At the r2SCAN+rVV10 level, monoclinic CsSrPd<sub>3</sub>Sb<sub>3</sub> (C2/m, No. 12) shows a formation energy per atom of -0.7 eV atom⁻¹.
According to VASP (PBEsol), silicon–germanium with 5% germanium content, grown at 900 °C and doped with gallium to 10^18.78 atoms/cm³ has a log₁₀ of the valence-band hole concentration in cm⁻³ of 18.78 and a log₁₀ solid solubility (cm⁻³) of 19.98.